Computed values

formula & symmetry & system & theory & remark & conduction band minimum below the vacuum level [eV] \\
\hline
Ga$_4$NP$_2$Sb & P3m1 & (11-20) face, 5.7 Å thick layer & SOGGA & - & 4.32 \\
monoclinic wolframite-type CuWO$_4$ & P2/c & (001) face, 10.0 Å thick layer & HSE & not the ground state & 5.70 \\
α-cristobalite GeO$_2$ & - & (101) face, 8.2 Å thick layer & HISS & - & 4.25 \\
ZrTeS4 & P2/m & sheet, 3 layers & rVV10 & - & 5.07 \\